First-principles data

r2SCAN predicts that LuZrSb (I4/mmm) has an interband ε2 (0.5 eV) of 46, an interband ε2 (0.75 eV) of 44, an interband ε2 (1 eV) of 21, an interband ε2 (1.25 eV) of 14, an interband ε2 (1.5 eV) of 14 and an interband ε2 (2 eV) of 12.